First-principles data

crystal, space group, system, theory, Si-N bond length (most elongated bond of this type) under a shear strain of 0% [Å], Si-N bond length (most elongated bond of this type) under a shear strain of 1.4% [Å], Si-N bond length (most elongated bond of this type) under a shear strain of 3.5% [Å], Si-N bond length (most elongated bond of this type) under a shear strain of 7% [Å], Si-N bond length (most elongated bond of this type) under a shear strain of 10.5% [Å], Si-N bond length (most elongated bond of this type) under a shear strain of 14% [Å]
orthorhombic disilicon dinitride oxide (Si2N2O), Cmc21, "sinoite structure, axes c < b < a, shear on (001) along [010], other stresses relaxed", r2SCAN meta-GGA, 1.723, 1.727, 1.733, 1.744, 1.755, 1.767